Relaxed structures from a DFT study of Ag substituting for Ir at the Σ5 (310)[001] symmetric tilt grain boundary in CsCl-type IrAl

They can include metastable forms and reference structures, such as a clean host or a free molecule. Learned potentials proposed many of the starting structures, and made any amorphous part.

A periodic cell (AgAl78Ir77), relaxed in r2SCAN with the first 24 atoms held:
156
Lattice="8.9808 0 0 0 9.4666 0 0 0 25.6128" pbc="T T T"
Al 1.497 4.186 0
Al 4.49 4.186 0
Al 7.484 4.186 0
Ir 0 9.082 0
Ir 2.994 9.082 0
Ir 5.987 9.082 0
Al 1.497 1.358 1.299
Al 4.49 1.358 1.299
Al 7.484 1.358 1.299
Ir 0 6.044 1.29
Ir 2.994 6.044 1.29
Ir 5.987 6.044 1.29
Al 1.497 7.976 1.957
Al 4.49 7.976 1.957
Al 7.484 7.976 1.957
Al 1.497 7.976 23.656
Al 4.49 7.976 23.656
Al 7.484 7.976 23.656
Al 1.497 1.358 24.313
Al 4.49 1.358 24.313
Al 7.484 1.358 24.313
Ir 0 6.044 24.323
Ir 2.994 6.044 24.323
Ir 5.987 6.044 24.323
Ir 0.001 3.258 2.095
Ir 2.995 3.258 2.091
Ir 5.989 3.258 2.091
Ir 0 0.386 3.079
Ir 2.993 0.389 3.082
Ir 5.988 0.389 3.081
Al 1.497 5.173 3.082
Al 4.491 5.173 3.081
Al 7.484 5.173 3.082
Al 1.497 2.352 3.994
Al 4.491 2.352 3.994
Al 7.485 2.353 3.994
Ir 0 7.082 4.05
Ir 2.993 7.082 4.046
Ir 5.988 7.082 4.046
Ir 0 4.233 4.996
Ir 2.993 4.233 4.989
Ir 5.988 4.232 4.99
Al 1.497 8.945 4.982
Al 4.491 8.946 4.981
Al 7.485 8.945 4.982
Ir 0 1.397 5.902
Ir 2.991 1.397 5.9
Ir 5.99 1.397 5.9
Al 1.497 6.146 5.913
Al 4.491 6.148 5.905
Al 7.484 6.146 5.913
Al 1.495 3.291 6.886
Al 4.491 3.29 6.88
Al 7.487 3.291 6.886
Ir 0.001 8.041 6.905
Ir 2.994 8.038 6.896
Ir 5.988 8.038 6.896
Al 1.496 0.493 7.815
Al 4.491 0.488 7.81
Al 7.487 0.493 7.815
Ir 0.001 5.205 7.814
Ir 3 5.205 7.803
Ir 5.982 5.205 7.803
Ir 2.995 2.353 8.75
Ir 5.987 2.353 8.749
Ir 0.001 2.374 8.789
Al 1.496 7.086 8.809
Al 4.49 7.068 8.81
Al 7.485 7.086 8.809
Al 1.525 4.294 9.693
Al 4.491 4.261 9.734
Al 7.457 4.294 9.693
Ir 3.003 9.029 9.706
Ir 5.979 9.029 9.705
Ir 0.001 9.069 9.717
Ir 2.989 6.178 10.732
Ir 5.989 6.178 10.732
Ir 8.979 6.165 10.712
Al 1.563 1.398 10.81
Al 7.42 1.398 10.809
Al 4.492 1.472 10.845
Ag 0.001 3.309 11.548
Ir 2.965 3.382 11.502
Ir 6.017 3.382 11.501
Al 1.495 8.078 11.506
Al 4.492 8.094 11.514
Al 7.487 8.078 11.507
Ir 0.003 0.32 12.779
Ir 2.997 0.388 12.798
Ir 5.99 0.389 12.797
Al 4.493 5.26 12.822
Al 1.499 5.315 12.855
Al 7.487 5.315 12.855
Ir 2.981 3.454 14.097
Ir 6.003 3.454 14.096
Al 1.509 8.132 14.117
Al 4.492 8.136 14.119
Al 7.476 8.132 14.117
Ir 0.002 3.472 14.159
Al 1.483 1.506 14.736
Al 4.493 1.522 14.748
Al 7.501 1.507 14.736
Ir 2.999 6.237 14.916
Ir 5.985 6.237 14.916
Ir 0.002 6.258 14.917
Al 1.503 4.326 15.914
Al 4.492 4.308 15.891
Al 7.481 4.326 15.914
Ir 0.002 9.103 15.893
Ir 2.996 9.104 15.898
Ir 5.989 9.104 15.898
Al 1.498 7.135 16.815
Al 4.492 7.135 16.815
Al 7.486 7.136 16.815
Ir 0.002 2.393 16.869
Ir 2.993 2.401 16.857
Ir 5.99 2.401 16.856
Al 1.498 0.531 17.796
Al 4.492 0.534 17.796
Al 7.486 0.531 17.796
Ir 0.002 5.245 17.812
Ir 2.998 5.246 17.809
Ir 5.987 5.246 17.809
Al 1.499 3.326 18.726
Al 4.492 3.324 18.722
Al 7.484 3.325 18.726
Ir 0.001 8.077 18.72
Ir 2.995 8.077 18.718
Ir 5.989 8.077 18.718
Ir 0.001 1.425 19.716
Ir 2.994 1.425 19.714
Ir 5.989 1.425 19.714
Al 1.498 6.173 19.702
Al 4.491 6.174 19.703
Al 7.484 6.173 19.702
Ir 0 4.255 20.623
Ir 2.994 4.255 20.622
Ir 5.987 4.255 20.622
Al 1.498 8.97 20.632
Al 4.491 8.971 20.631
Al 7.485 8.97 20.632
Al 1.498 2.371 21.619
Al 4.491 2.37 21.619
Al 7.485 2.37 21.619
Ir 0.001 7.099 21.568
Ir 2.994 7.1 21.567
Ir 5.988 7.1 21.567
Ir 0.001 0.399 22.532
Ir 2.994 0.399 22.533
Ir 5.987 0.399 22.533
Al 1.497 5.184 22.528
Al 4.491 5.184 22.528
Al 7.484 5.184 22.528
Ir 0.001 3.263 23.524
Ir 2.995 3.264 23.523
Ir 5.988 3.264 23.523

A periodic cell (AgAl78Ir77), relaxed in r2SCAN with the first 24 atoms held:
156
Lattice="8.9808 0 0 0 9.4666 0 0 0 25.6128" pbc="T T T"
Al 1.497 4.186 0
Al 4.49 4.186 0
Al 7.484 4.186 0
Ir 0 9.082 0
Ir 2.994 9.082 0
Ir 5.987 9.082 0
Al 1.497 1.358 1.299
Al 4.49 1.358 1.299
Al 7.484 1.358 1.299
Ir 0 6.044 1.29
Ir 2.994 6.044 1.29
Ir 5.987 6.044 1.29
Al 1.497 7.976 1.957
Al 4.49 7.976 1.957
Al 7.484 7.976 1.957
Al 1.497 7.976 23.656
Al 4.49 7.976 23.656
Al 7.484 7.976 23.656
Al 1.497 1.358 24.313
Al 4.49 1.358 24.313
Al 7.484 1.358 24.313
Ir 0 6.044 24.323
Ir 2.994 6.044 24.323
Ir 5.987 6.044 24.323
Ir 0.001 3.262 2.085
Ir 2.995 3.262 2.087
Ir 5.989 3.261 2.086
Ir 0 0.395 3.075
Ir 2.994 0.393 3.074
Ir 5.987 0.393 3.074
Al 1.497 5.179 3.078
Al 4.491 5.179 3.078
Al 7.485 5.179 3.078
Al 1.497 2.361 3.986
Al 4.491 2.361 3.986
Al 7.485 2.361 3.986
Ir 0 7.088 4.032
Ir 2.995 7.089 4.039
Ir 5.987 7.089 4.039
Ir 0.001 4.244 4.982
Ir 2.994 4.245 4.981
Ir 5.988 4.245 4.981
Al 1.496 8.954 4.971
Al 4.491 8.955 4.974
Al 7.486 8.954 4.971
Ir 0.001 1.411 5.886
Ir 2.994 1.41 5.885
Ir 5.988 1.41 5.885
Al 1.496 6.157 5.904
Al 4.491 6.158 5.907
Al 7.486 6.157 5.904
Al 1.499 3.312 6.872
Al 4.491 3.315 6.867
Al 7.483 3.312 6.871
Ir 0.001 8.044 6.864
Ir 2.994 8.053 6.881
Ir 5.988 8.052 6.881
Al 1.493 0.502 7.794
Al 4.491 0.509 7.793
Al 7.49 0.502 7.794
Ir 0.001 5.223 7.807
Ir 2.993 5.223 7.8
Ir 5.99 5.223 7.8
Ir 0.001 2.386 8.725
Ir 2.999 2.382 8.729
Ir 5.984 2.381 8.73
Al 1.488 7.108 8.798
Al 4.491 7.099 8.79
Al 7.494 7.108 8.798
Al 1.493 4.308 9.721
Al 4.492 4.283 9.716
Al 7.49 4.308 9.721
Ir 0.001 9.073 9.684
Ir 3.005 9.068 9.682
Ir 5.978 9.068 9.682
Al 1.53 1.505 10.731
Al 7.454 1.505 10.732
Ir 3.004 6.201 10.698
Ir 5.977 6.201 10.699
Al 4.492 1.483 10.844
Ir 0 6.258 10.755
Ir 0.001 3.416 11.49
Ir 2.992 3.412 11.509
Ir 5.991 3.412 11.51
Al 1.54 8.127 11.487
Al 4.493 8.125 11.501
Al 7.444 8.128 11.487
Ir 2.966 0.378 12.805
Ir 6.023 0.381 12.806
Ag 0.005 0.761 12.807
Al 1.494 5.258 12.807
Al 4.493 5.276 12.807
Al 7.49 5.258 12.807
Ir 0.002 3.421 14.125
Ir 2.992 3.417 14.106
Ir 5.991 3.418 14.106
Al 1.54 8.13 14.128
Al 4.492 8.128 14.114
Al 7.444 8.13 14.128
Al 4.492 1.486 14.766
Al 1.531 1.509 14.881
Al 7.453 1.509 14.881
Ir 3.004 6.206 14.917
Ir 5.977 6.206 14.916
Ir 0.001 6.262 14.859
Al 1.494 4.312 15.895
Al 4.491 4.287 15.9
Al 7.49 4.312 15.895
Ir 0.002 9.078 15.929
Ir 3.005 9.073 15.932
Ir 5.979 9.073 15.932
Al 1.488 7.111 16.815
Al 4.491 7.102 16.823
Al 7.494 7.111 16.815
Ir 0.001 2.389 16.889
Ir 2.999 2.385 16.884
Ir 5.984 2.385 16.884
Al 1.493 0.504 17.82
Al 4.492 0.512 17.821
Al 7.49 0.504 17.82
Ir 0.001 5.226 17.807
Ir 2.993 5.226 17.815
Ir 5.991 5.226 17.815
Al 1.499 3.315 18.742
Al 4.491 3.317 18.747
Al 7.483 3.314 18.742
Ir 0.001 8.046 18.75
Ir 2.994 8.055 18.733
Ir 5.988 8.055 18.733
Ir 0.001 1.413 19.727
Ir 2.994 1.411 19.728
Ir 5.988 1.411 19.729
Al 1.496 6.158 19.71
Al 4.491 6.159 19.707
Al 7.486 6.158 19.71
Ir 0 4.245 20.631
Ir 2.993 4.245 20.633
Ir 5.988 4.245 20.633
Al 1.496 8.955 20.642
Al 4.491 8.956 20.639
Al 7.486 8.955 20.642
Al 1.497 2.362 21.627
Al 4.491 2.362 21.627
Al 7.485 2.362 21.627
Ir 0 7.089 21.581
Ir 2.994 7.09 21.574
Ir 5.987 7.09 21.574
Ir 0 0.394 22.538
Ir 2.994 0.392 22.539
Ir 5.987 0.392 22.539
Al 1.497 5.179 22.535
Al 4.491 5.179 22.535
Al 7.485 5.179 22.535
Ir 0.001 3.261 23.528
Ir 2.994 3.261 23.527
Ir 5.988 3.261 23.527

A periodic cell (AgAl78Ir77), relaxed in r2SCAN with the first 24 atoms held:
156
Lattice="8.9808 0 0 0 9.4666 0 0 0 25.6128" pbc="T T T"
Al 1.497 4.186 0
Al 4.49 4.186 0
Al 7.484 4.186 0
Ir 0 9.082 0
Ir 2.994 9.082 0
Ir 5.987 9.082 0
Al 1.497 1.358 1.299
Al 4.49 1.358 1.299
Al 7.484 1.358 1.299
Ir 0 6.044 1.29
Ir 2.994 6.044 1.29
Ir 5.987 6.044 1.29
Al 1.497 7.976 1.957
Al 4.49 7.976 1.957
Al 7.484 7.976 1.957
Al 1.497 7.976 23.656
Al 4.49 7.976 23.656
Al 7.484 7.976 23.656
Al 1.497 1.358 24.313
Al 4.49 1.358 24.313
Al 7.484 1.358 24.313
Ir 0 6.044 24.323
Ir 2.994 6.044 24.323
Ir 5.987 6.044 24.323
Ir 0.002 3.264 2.083
Ir 2.995 3.265 2.091
Ir 5.989 3.265 2.091
Ir 0 0.4 3.079
Ir 2.994 0.4 3.079
Ir 5.988 0.4 3.078
Al 1.498 5.185 3.083
Al 4.491 5.185 3.085
Al 7.483 5.185 3.083
Al 1.498 2.37 3.99
Al 4.491 2.371 3.993
Al 7.485 2.369 3.99
Ir 0 7.099 4.048
Ir 2.993 7.098 4.042
Ir 5.988 7.098 4.042
Ir 0 4.252 4.982
Ir 2.994 4.258 4.996
Ir 5.988 4.258 4.996
Al 1.497 8.968 4.98
Al 4.491 8.968 4.974
Al 7.485 8.968 4.98
Ir 0 1.426 5.896
Ir 2.992 1.427 5.894
Ir 5.989 1.427 5.894
Al 1.495 6.17 5.913
Al 4.491 6.172 5.914
Al 7.486 6.17 5.912
Al 1.496 3.329 6.885
Al 4.491 3.327 6.89
Al 7.486 3.328 6.885
Ir 0.001 8.075 6.899
Ir 2.995 8.069 6.88
Ir 5.987 8.068 6.879
Al 1.49 0.532 7.811
Al 4.491 0.53 7.788
Al 7.492 0.532 7.811
Ir 2.993 5.244 7.821
Ir 5.99 5.244 7.821
Ir 0 5.261 7.821
Ir 0 2.412 8.741
Ir 2.997 2.392 8.751
Ir 5.985 2.392 8.751
Al 1.505 7.139 8.797
Al 4.49 7.118 8.812
Al 7.476 7.139 8.797
Al 1.505 4.29 9.711
Al 4.491 4.313 9.728
Al 7.477 4.29 9.711
Ir 0 9.101 9.726
Ir 3.008 9.096 9.676
Ir 5.973 9.095 9.676
Ir 2.967 6.241 10.729
Ir 6.011 6.241 10.73
Al 1.5 1.502 10.857
Al 4.491 1.494 10.863
Al 7.482 1.502 10.856
Ag 8.98 6.232 10.887
Ir 0 3.416 11.493
Ir 2.996 3.43 11.512
Ir 5.986 3.43 11.512
Al 1.599 8.232 11.509
Al 4.491 8.154 11.507
Al 7.384 8.232 11.508
Ir 0.003 0.32 12.847
Al 4.493 5.265 12.819
Ir 3.009 0.443 12.886
Ir 5.979 0.444 12.887
Al 1.59 5.192 12.904
Al 7.396 5.191 12.905
Ir 0.002 3.398 14.102
Ir 3.009 3.385 14.125
Ir 5.975 3.384 14.126
Al 1.512 8.074 14.102
Al 4.492 8.097 14.108
Al 7.473 8.075 14.102
Al 1.488 1.469 14.787
Al 4.492 1.462 14.83
Al 7.496 1.469 14.787
Ir 0.001 6.18 14.884
Ir 3.007 6.188 14.929
Ir 5.977 6.188 14.929
Al 1.5 4.267 15.898
Al 4.492 4.268 15.918
Al 7.483 4.267 15.898
Ir 0.002 9.043 15.893
Ir 2.993 9.044 15.911
Ir 5.991 9.044 15.911
Al 1.495 7.085 16.811
Al 4.492 7.093 16.829
Al 7.488 7.085 16.81
Ir 0.001 2.359 16.866
Ir 2.993 2.356 16.877
Ir 5.99 2.356 16.878
Al 1.495 0.49 17.8
Al 4.492 0.491 17.806
Al 7.488 0.49 17.8
Ir 0.001 5.208 17.799
Ir 2.993 5.206 17.815
Ir 5.991 5.207 17.815
Al 1.497 3.295 18.735
Al 4.491 3.294 18.738
Al 7.486 3.295 18.735
Ir 0.001 8.042 18.717
Ir 2.992 8.043 18.722
Ir 5.99 8.043 18.722
Ir 0.001 1.397 19.717
Ir 2.993 1.397 19.72
Ir 5.989 1.397 19.72
Al 1.497 6.146 19.703
Al 4.491 6.146 19.705
Al 7.485 6.146 19.703
Ir 0 4.235 20.622
Ir 2.993 4.234 20.628
Ir 5.988 4.234 20.628
Al 1.497 8.947 20.635
Al 4.491 8.947 20.635
Al 7.485 8.947 20.635
Al 1.498 2.354 21.621
Al 4.491 2.353 21.622
Al 7.484 2.354 21.621
Ir 0 7.082 21.566
Ir 2.994 7.082 21.567
Ir 5.988 7.083 21.567
Ir 0 0.388 22.534
Ir 2.994 0.387 22.535
Ir 5.987 0.387 22.535
Al 1.497 5.174 22.533
Al 4.491 5.174 22.533
Al 7.484 5.174 22.533
Ir 0 3.258 23.521
Ir 2.994 3.258 23.523
Ir 5.988 3.258 23.523

A periodic cell (AgAl78Ir77), relaxed in r2SCAN with the first 24 atoms held:
156
Lattice="8.9808 0 0 0 9.4666 0 0 0 25.6128" pbc="T T T"
Al 1.497 4.186 0
Al 4.49 4.186 0
Al 7.484 4.186 0
Ir 0 9.082 0
Ir 2.994 9.082 0
Ir 5.987 9.082 0
Al 1.497 1.358 1.299
Al 4.49 1.358 1.299
Al 7.484 1.358 1.299
Ir 0 6.044 1.29
Ir 2.994 6.044 1.29
Ir 5.987 6.044 1.29
Al 1.497 7.976 1.957
Al 4.49 7.976 1.957
Al 7.484 7.976 1.957
Al 1.497 7.976 23.656
Al 4.49 7.976 23.656
Al 7.484 7.976 23.656
Al 1.497 1.358 24.313
Al 4.49 1.358 24.313
Al 7.484 1.358 24.313
Ir 0 6.044 24.323
Ir 2.994 6.044 24.323
Ir 5.987 6.044 24.323
Ir 0.001 3.263 2.09
Ir 2.994 3.263 2.088
Ir 5.989 3.263 2.088
Ir 0 0.399 3.08
Ir 2.994 0.395 3.078
Ir 5.987 0.395 3.078
Al 1.497 5.178 3.084
Al 4.491 5.179 3.084
Al 7.484 5.178 3.084
Al 1.497 2.364 3.993
Al 4.491 2.367 3.986
Al 7.485 2.364 3.993
Ir 0 7.089 4.026
Ir 2.995 7.09 4.044
Ir 5.986 7.09 4.044
Ir 0 4.246 4.995
Ir 2.994 4.245 4.992
Ir 5.987 4.245 4.992
Al 1.495 8.954 4.975
Al 4.491 8.955 4.98
Al 7.486 8.954 4.975
Ir 0 1.416 5.896
Ir 3.001 1.415 5.891
Ir 5.98 1.415 5.891
Al 1.495 6.162 5.907
Al 4.491 6.158 5.913
Al 7.486 6.162 5.906
Al 1.496 3.314 6.894
Al 4.491 3.305 6.895
Al 7.486 3.313 6.894
Ir 0.001 8.054 6.874
Ir 2.997 8.054 6.893
Ir 5.985 8.054 6.893
Al 1.529 0.526 7.769
Al 4.491 0.508 7.83
Al 7.453 0.526 7.769
Ir 0 5.241 7.809
Ir 2.997 5.22 7.811
Ir 5.985 5.221 7.811
Ir 0.001 2.383 8.752
Ir 2.993 2.38 8.767
Ir 5.989 2.38 8.767
Al 1.515 7.082 8.797
Al 4.491 7.121 8.819
Al 7.467 7.082 8.798
Ag 0.001 9.104 9.648
Al 1.493 4.294 9.731
Al 4.491 4.307 9.725
Al 7.489 4.294 9.731
Ir 2.973 9.079 9.725
Ir 6.01 9.08 9.726
Ir 0 6.21 10.74
Ir 2.991 6.229 10.727
Ir 5.99 6.229 10.727
Al 1.534 1.502 10.913
Al 4.492 1.491 10.864
Al 7.45 1.502 10.913
Ir 0.001 3.389 11.513
Ir 3.003 3.446 11.528
Ir 5.98 3.446 11.528
Al 1.485 8.134 11.54
Al 4.492 8.15 11.506
Al 7.498 8.133 11.54
Al 1.482 5.272 12.817
Al 4.493 5.293 12.818
Al 7.503 5.271 12.817
Ir 0.003 0.438 12.913
Ir 2.999 0.415 12.864
Ir 5.989 0.415 12.864
Ir 0.001 3.423 14.112
Ir 2.995 3.432 14.109
Ir 5.989 3.432 14.11
Al 1.487 8.128 14.134
Al 4.492 8.117 14.118
Al 7.496 8.129 14.134
Al 1.503 1.502 14.806
Al 4.492 1.501 14.79
Al 7.481 1.502 14.806
Ir 0 6.214 14.911
Ir 2.993 6.214 14.908
Ir 5.989 6.214 14.908
Al 1.496 4.297 15.902
Al 4.491 4.297 15.902
Al 7.487 4.297 15.902
Ir 0.001 9.071 15.936
Ir 2.997 9.074 15.912
Ir 5.986 9.074 15.912
Al 1.496 7.109 16.818
Al 4.491 7.107 16.813
Al 7.486 7.109 16.818
Ir 0.001 2.386 16.877
Ir 2.995 2.383 16.872
Ir 5.988 2.383 16.872
Al 1.498 0.514 17.811
Al 4.491 0.514 17.807
Al 7.484 0.514 17.811
Ir 0.001 5.227 17.814
Ir 2.994 5.227 17.812
Ir 5.989 5.228 17.812
Al 1.498 3.314 18.737
Al 4.491 3.314 18.736
Al 7.484 3.314 18.737
Ir 0.001 8.058 18.73
Ir 2.995 8.06 18.721
Ir 5.987 8.06 18.721
Ir 0.001 1.414 19.722
Ir 2.994 1.413 19.722
Ir 5.987 1.413 19.722
Al 1.497 6.162 19.705
Al 4.491 6.161 19.704
Al 7.485 6.162 19.706
Ir 0 4.246 20.628
Ir 2.994 4.246 20.628
Ir 5.987 4.246 20.628
Al 1.497 8.958 20.636
Al 4.491 8.958 20.635
Al 7.485 8.958 20.636
Al 1.497 2.363 21.624
Al 4.491 2.364 21.624
Al 7.485 2.363 21.624
Ir 0 7.092 21.571
Ir 2.994 7.092 21.568
Ir 5.987 7.092 21.568
Ir 0 0.395 22.535
Ir 2.994 0.393 22.535
Ir 5.987 0.393 22.536
Al 1.497 5.18 22.532
Al 4.491 5.179 22.532
Al 7.485 5.18 22.532
Ir 0.001 3.261 23.526
Ir 2.994 3.261 23.525
Ir 5.988 3.261 23.525

A slab (AgAl78Ir77), relaxed in r2SCAN with the first 24 atoms held:
156
Lattice="8.9808 0 0 0 9.4666 0 0 0 38.58" pbc="T T F"
Al 1.499 7.913 16.852
Al 4.492 7.913 16.852
Al 7.486 7.913 16.852
Al 1.499 1.309 17.515
Al 4.492 1.309 17.515
Al 7.486 1.309 17.515
Ir 0.002 5.98 17.542
Ir 2.995 5.98 17.542
Ir 5.989 5.98 17.542
Al 1.499 4.112 18.808
Al 4.492 4.112 18.808
Al 7.486 4.112 18.808
Ir 0.002 9.014 18.815
Ir 2.995 9.014 18.815
Ir 5.989 9.014 18.815
Al 1.499 1.297 20.113
Al 4.492 1.297 20.113
Al 7.486 1.297 20.113
Ir 0.002 5.979 20.097
Ir 2.995 5.979 20.097
Ir 5.989 5.979 20.097
Al 1.499 7.908 20.777
Al 4.492 7.908 20.777
Al 7.486 7.908 20.777
Al 1.599 4.978 6.413
Al 7.391 4.979 6.413
Al 4.497 5.078 6.486
Ir 0.004 3.3 7.322
Ir 3.026 3.231 7.362
Ir 5.968 3.231 7.363
Ag 0.006 6.733 7.603
Al 4.495 1.26 8.039
Al 1.511 1.325 8.059
Al 7.48 1.325 8.06
Ir 2.947 6.162 8.156
Ir 6.043 6.164 8.158
Al 1.494 4.281 9.101
Al 4.495 4.284 9.117
Al 7.495 4.282 9.102
Ir 2.983 8.983 9.111
Ir 6.005 8.984 9.112
Ir 0.005 9.063 9.139
Al 1.449 7.098 9.956
Al 4.494 7.115 9.958
Al 7.541 7.099 9.957
Ir 2.997 2.344 10.101
Ir 5.992 2.343 10.102
Ir 0.004 2.37 10.094
Al 1.513 0.43 10.948
Al 4.493 0.412 10.921
Al 7.476 0.43 10.948
Ir 0.004 5.193 11.012
Ir 2.989 5.205 11.007
Ir 5.998 5.205 11.007
Al 1.501 3.272 11.935
Al 4.494 3.277 11.925
Al 7.486 3.272 11.935
Ir 0.003 7.993 11.954
Ir 2.994 7.992 11.955
Ir 5.992 7.992 11.956
Ir 0.003 1.354 12.905
Ir 2.999 1.353 12.908
Ir 5.987 1.353 12.909
Al 1.498 6.112 12.906
Al 4.493 6.114 12.894
Al 7.489 6.112 12.906
Ir 2.996 4.199 13.825
Ir 5.99 4.199 13.825
Al 1.501 8.909 13.826
Al 4.493 8.907 13.822
Al 7.485 8.909 13.826
Ir 0.003 4.189 13.851
Al 1.502 2.3 14.803
Al 4.493 2.304 14.802
Al 7.484 2.3 14.804
Ir 0.002 7.041 14.792
Ir 2.997 7.039 14.792
Ir 5.989 7.038 14.792
Ir 0.002 0.341 15.741
Ir 2.996 0.34 15.741
Ir 5.989 0.339 15.742
Al 1.501 5.128 15.735
Al 4.493 5.127 15.732
Al 7.484 5.128 15.735
Ir 0.003 3.207 16.726
Ir 2.995 3.209 16.714
Ir 5.991 3.209 16.715
Ir 0.002 3.204 20.903
Ir 2.996 3.203 20.904
Ir 5.988 3.203 20.904
Ir 0.002 0.331 21.89
Ir 2.995 0.331 21.89
Ir 5.989 0.331 21.89
Al 1.499 5.12 21.896
Al 4.492 5.121 21.896
Al 7.485 5.12 21.896
Al 1.499 2.296 22.81
Al 4.492 2.296 22.81
Al 7.486 2.296 22.81
Ir 0.002 7.03 22.853
Ir 2.996 7.03 22.853
Ir 5.989 7.03 22.853
Ir 0.002 4.183 23.788
Ir 2.996 4.183 23.789
Ir 5.989 4.183 23.789
Al 1.499 8.89 23.808
Al 4.492 8.89 23.808
Al 7.486 8.89 23.807
Ir 0.002 1.346 24.708
Ir 2.996 1.346 24.708
Ir 5.989 1.346 24.708
Al 1.499 6.098 24.734
Al 4.493 6.098 24.734
Al 7.486 6.098 24.734
Al 1.499 3.261 25.683
Al 4.493 3.261 25.683
Al 7.486 3.261 25.683
Ir 0.002 7.982 25.702
Ir 2.996 7.982 25.702
Ir 5.989 7.982 25.702
Ir 0.002 5.151 26.604
Ir 2.996 5.151 26.605
Ir 5.989 5.151 26.605
Al 1.499 0.422 26.65
Al 4.493 0.422 26.651
Al 7.486 0.422 26.65
Ir 0.003 2.34 27.537
Ir 2.996 2.34 27.537
Ir 5.99 2.34 27.537
Al 1.499 7.039 27.66
Al 4.493 7.04 27.66
Al 7.486 7.039 27.66
Ir 0.003 8.966 28.494
Ir 2.996 8.966 28.494
Ir 5.99 8.966 28.494
Al 1.499 4.286 28.591
Al 4.493 4.286 28.592
Al 7.486 4.286 28.591
Al 1.5 1.416 29.47
Al 4.493 1.416 29.47
Al 7.487 1.416 29.47
Ir 0.002 6.163 29.474
Ir 2.995 6.163 29.474
Ir 5.989 6.163 29.474
Ir 0.003 3.306 30.367
Ir 2.997 3.306 30.367
Ir 5.99 3.306 30.367
Al 1.5 7.923 30.558
Al 4.493 7.923 30.558
Al 7.487 7.923 30.558
Ir 0.004 0.408 31.243
Ir 2.997 0.408 31.243
Ir 5.991 0.408 31.243
Al 1.5 2.237 32.082
Al 4.494 2.237 32.082
Al 7.487 2.237 32.082
